Computed values

Crystal	Space group	Case	Method	Remark	Result
Li3PTeSe3	Cm	-	BLYP	-	calculated band gap E_g 1.38 eV
Al2RhZr	Cmcm, no. 63	-	AM05	-	enthalpy of formation -0.76 eV atom⁻¹
As3Ga3InSb	Pm, no. 6	-	r2SCAN	-	softest optical mode frequency at q = 0 (negative if unstable) 28.49 cm⁻¹
F8MgY2	C2/m, no. 12	[010] axis strained uniaxially by +1.5%	r2SCAN+D3(BJ)-ATM	without LO-TO splitting	highest phonon wavenumber at q = 0 (without LO–TO splitting) 615 cm⁻¹